* clean Ni(100) surface after uptake of 4.2 N atoms/nm², A = 0.96 nm² per surface cell: r2SCAN+rVV10 (remark: from a provisional projection; its electronic state is in doubt) mean N-Ni ICOHP (added N bonded to 4 Ni) -3.38 eV, mean N-Ni bond order ICOBI (added N bonded to 4 Ni) 0.47
* initially clean NiAl(110) after adsorption of 8.7 N atoms per nm², A = 0.92 nm² per surface cell: r2SCAN+rVV10 (remark: a rebuilt layer, which a real surface needn't reach; from a provisional projection; r2SCAN+rVV10's magnetism here may be an artefact; this coverage is unstable against its neighbours, or a lower structure was missed) mean N-Ni ICOHP (added N bonded to 2 Al and 2 Ni, with at least one of those over 0.6 Å above it) -2.51 eV, mean N-Ni bond order ICOBI (added N bonded to 2 Al and 2 Ni, with at least one of those over 0.6 Å above it) 0.36, mean N-Al ICOHP (added N bonded to 2 Al and 2 Ni, with at least one of those over 0.6 Å above it) -6.61 eV, mean N-Al bond order ICOBI (added N bonded to 2 Al and 2 Ni, with at least one of those over 0.6 Å above it) 0.76